compound & system & theory & remark & log10 of the per-bond transition state theory rate in s⁻¹ at 80 °C in 1 M etchant \\
\hline
the aqueous cleavage of the Si-C bond of Si(OH)3-CH2Cl (a cluster model of a low-k film, as made or after a plasma) by F⁻ & 3 further explicit waters, etchant at 1 mol/L, associative path & DLPNO-CCSD(T)/CBS//B3LYP-D4 plus ωB97M-V/SMD solvation & this method missed its lab check; the change with temperature is unreliable & -7.0 \\
GeHF2-GeH3 + F⁻ reaction in water (Ge-Ge cleavage, Ge cluster model) & 3 further explicit waters, etchant at 1 mol/L, associative path & PBE0-D3(BJ)/SMD//B3LYP-D4 & this method missed its lab check; the change with temperature is unreliable; B3LYP-D4 and ωB97M-V disagree, so the saddle may be misplaced; ωB97M-V's barriers for Ge and SiGe are far above those from measured etch rates & -8.0 \\